DFT results

ordered Sc0.8Al0.2N [R-3m, No. 166], Sn-on-Al substitution (Sn_Al), substituted fraction x = 1/4 | LDA | theoretical gap between filled and empty levels: 0.000 eV
zinc-blende Si0.5Ge0.5, neutral H at an interstitial site (H_i), cell size N_atoms = 54 | PBE (remark: doubtful: the moment doesn't fit the electron count, so bands are partly filled on this k-mesh) | theoretical gap between filled and empty levels: 0.000 eV